We ran r²SCAN on orthorhombic LaNi$_{2}$In (Amm2) and found that its theoretical band gap is 0.0 eV.
We ran HSE06 on tetragonal Mg$_{2}$Hf$_{2}$Sc (I4/mmm) (remark: doubtful: it includes the strain energy of another functional's geometry) and found that its energy of formation is 0.1 eV/atom.
When monoclinic AuAg$_{2}$Te$_{2}$ (C2/m) ((010) plane strained biaxially by +1.2%) is calculated with PBEsol, the longest distance from Au to its first shell of neighbours is 2.909 Å and the strain normal to the (010) plane is -0.993 %.
We ran r²SCAN on TaNbCr4Mo2 (P-4m2) and found that its theoretical band gap is 0.0 eV.
When CoCu3 (Pm-3m) is calculated with EAM (force field), the lowest optical phonon at the zone centre (negative if imaginary) is 178.8 cm⁻¹.
We ran PET-MAD-S 1.6 (machine-learned potential) on monoclinic SrSb$_{4}$ (P2$_{1}$/c) and found that its volume is 40 Å³/atom.
When orthorhombic Se (elemental selenium) (C222$_{1}$) (under uniaxial strain of -3% in the [010] direction) is calculated with LDA (remark: doubtful: it relaxed to a cell whose proportions differ from the given one's by over 8%), the hole mass (harmonic mean over directions) is 0.573 m_e, the energy relative to the unstrained cell is 1.145 meV/atom and the uniaxial stress, positive in tension is -0.527 GPa. When unstrained Se (trigonal, P3121) is measured, the hole mass is 1.4 m_e (density-of-states).
When rhombohedral AgIn$_{2}$Br$_{7}$ (R$\bar{3}$m) is calculated with SevenNet-0 (machine-learned potential), the lowest optical phonon at the zone centre (negative if imaginary) is -73.08 cm⁻¹.
We ran HSE06 on tetragonal Pb$_{2}$Hg$_{2}$ZnTe$_{5}$ (I$\bar{4}$m2) (fixed Cd$_{2}$Hg$_{2}$ZnTe$_{5}$ cell) and found that its theoretical smallest direct gap is 1.169 eV.
When monoclinic Ag$_{2}$ZnSiS$_{2}$Te$_{2}$ (C2) is calculated with PBEsol, the volume is 24 Å³/atom.
We ran HSE06 on orthorhombic Nb$_{2}$Sn$_{3}$Pb (Fdd2) and found that its density of states within about 0.4 eV of the Fermi level is 0.419 states/eV per atom.
We ran PBEsol on monoclinic Ba$_{2}$Zn$_{2}$Sn (C2/c) and found that its lowest optical phonon at the zone centre (negative if imaginary) is 45.13 cm⁻¹.